DFT results

According to r2SCAN+rVV10, HgGeMoBr6 (space group P4/nmm) has an energy of formation of -0.38 eV/atom.

At the r2SCAN level, GaSi3N5 (space group P6_3/mmc) shows an energy of formation of -0.81 eV/atom.

At the r2SCAN level, VRu2B (space group Cmcm) shows an energy of formation of -0.37 eV/atom.

According to r2SCAN, Ir4O (space group Pm-3m) has an energy of formation of 0.95 eV/atom.